compound; case; functional; remark; result
baddeleyite-type HfO2; V_O–Y_Hf pair, O site with Hf coordination number 3 and average bond distance 2.08 Å, supercell moment 1 μB for charge 0, 0 μB for charge -1; HSE06; "the host also self-traps holes; such energies were too low in their lab check"; "E_em for hole capture at q = -1 (vertical, if radiative) 3.59 eV; vertical hole photoionization energy of the defect in charge state 0 5.45 eV"
rutile TiO2; H_i–Mg_Ti pair, charge -1, atom: O with 2 Ti at 1.85 to 1.89 Å and 1 Mg at 2.05 Å, 2.1 Å from the defect; r²SCAN ΔSCF; such values missed their lab check; "O 1s core-level shift relative to the perfect crystal -0.20 eV; initial-state contribution to the O 1s core-level shift relative to the perfect crystal -0.32 eV; screening contribution to the O 1s binding-energy shift with respect to the pristine crystal 0.12 eV"